First-principles data

r²SCAN shifted to the HSE06 gap run on 27H-SiC (P3m1) finished: photon energy at which the direct absorption coefficient reaches 1 μm⁻¹ = 4.65 eV, computed absorption onset energy minus bandgap = 1.79 eV, photon energy at which the direct absorption coefficient reaches 10 μm⁻¹ = 5.35 eV, coefficient of direct absorption for 589 nm light = 0.00 per μm, ideal PCE at 0.5 μm absorber thickness (direct transitions only) = 0.0 %
r2SCAN run on CoSn (Pnma) finished: compression modulus = 99 GPa
r2SCAN run on Ni2PdSi2 (C2/m) finished: real relative permittivity (n² − k²) at 633 nm = 3.3, dielectric loss factor ε″ at 633 nm wavelength = 20
r2SCAN run on HfTiNi2 (R-3m) finished: absorptive part of the interband relative permittivity at 3 eV = 13, absorptive part of the interband relative permittivity at 5 eV = 10
r²SCAN+rVV10 run on Y4Te2SeS (P2/m) finished: ⟨V_Bader⟩(Y) = 16.5 Å^3, ⟨V_Bader⟩(Te) = 39.5 Å^3, ⟨V_Bader⟩(Se) = 31.2 Å^3, ⟨V_Bader⟩(S) = 28.1 Å^3
r2SCAN run on MoPd2Cu (P4/mmm) finished: Mo 4d orbital occupancy per atom = 5.1, E_F-referenced center of mass of the occupied Mo 4d partial DOS = -2.64 eV, Pd 4d orbital occupancy per atom = 9.2, E_F-referenced center of mass of the occupied Pd 4d partial DOS = -3.41 eV, Cu 3d orbital occupancy per atom = 9.8, E_F-referenced center of mass of the occupied Cu 3d partial DOS = -2.25 eV
r2SCAN run on NiPdAs (P-62m) finished: unscreened Drude plasma frequency ħω_p = 4.00 eV, lowest principal unscreened plasma frequency = 3.94 eV, solar absorptance of an opaque sample = 44 %, light transmittance τ_v of a 10 nm layer = 26 %, average imaginary part of the interband relative permittivity (800–2500 nm) = 26
r2SCAN run on CsEuTe3O8 (P-1), 151Eu Mössbauer spectrum finished: average isomer shift relative to EuF3 = 1.2 mm/s